Simulation summary

Task: estimate the DFT-PBE result for hexagonal Mo3TaSe8 [P-6m2, hexagonal] (+1.6% biaxial strain in the (0001) plane, other dimensions held) (remark: doubtful).
Answer: near-Fermi-level density of states (DOS, window half-width ≈ 0.4 eV) 0.195 states/eV per atom